Computed values

| crystal | symmetry | system | theory | near-Fermi-level density of states (DOS, window half-width ≈ 0.2 eV) [states/eV per atom] |
|---|---|---|---|---|
| Ag3Cu3Sn2 | Pmm2 | - | PBE+SOC | 0.249 |
| theta-TaN | P-6m2 | - | rev-vdW-DF2 | 0.030 |
| GePdPt3Si3 | Pm | ε_biax = +4.5% in the (100) plane | PW91 | 0.348 |
| MoNbSi4TiV | Pmm2 | - | r²SCAN | 0.479 |